First-principles data

PET-OMat-S (machine-learned potential) run on CoGa₂O₆ in Pnnm finished: volume = 10.6 Å³ per atom
HSE06 run on alpha′-Ag₃In in Pm3̄m, +3.6% [111] uniaxial strain finished: calculated band gap = 0.00 eV
r2SCAN run on WPt₃ in P6₃/mmc finished: volume = 15.3 Å³ per atom
PBEsol run on W3VCrN5 in R3m, at 1.5 GPa (remark: not the ground state) finished: net moment = 0.29 μB per atom
r²SCAN+D4 run on InGa₃Al₃As₇ in R3m finished: mean electron mass = 0.08 electron masses
LDA run on C₅H₉NO₆S in P1̄ (remark: doubtful) finished: mean electron mass = 5.99 electron masses
r2SCAN run on Cd₄MnS₄Se in I4̄, ferromagnetic configuration finished: lattice constant a = 9.290 Å, lattice constant c = 5.870 Å, density = 4.666 g/cm³, mean distance to the nearest neighbour = 2.497 Å
TASK run on CuV₃O₈ in C2/m finished: density of states within about 0.4 eV of the Fermi level = 0.322 states/eV per atom, spin polarisation near the Fermi level = 33.79 %, largest spin moment on one atom = 0.838 μB